First-principles data

Calculations on Cl on C's site next to a vacancy of Si in 4H-SiC (space group P63mc) (4H polytype, charge +1, spin 1, on the hexagonal site of Si and the quasi-cubic site of C, about Cs symmetry, nucleus: Si with 4 C at 1.83 to 1.91 Å, 1.83 Å from the atom with the most spin, mean of 2 alike) with HSE (remark: the isotropic part lacks core polarization) yield a ²⁹Si isotropic hyperfine coupling constant of 13.8 MHz and an anisotropic HF interaction constant b for ²⁹Si (defined by A∥ = a + 2b) of -0.11 MHz. With HSE, we obtain for the Re_Si defect in Si (charge +1, spin 1, about Td symmetry, nucleus: Si with 3 Si at 2.37 Å and 1 Re at 2.41 Å, 2.41 Å from the atom with the most spin, mean of 4 alike) (remark: a mean over unlike nuclei or directions; the isotropic part lacks core polarization) a ²⁹Si isotropic hyperfine coupling constant of 29.8 MHz and an anisotropic HF interaction constant b for ²⁹Si (defined by A∥ = a + 2b) of 1.60 MHz.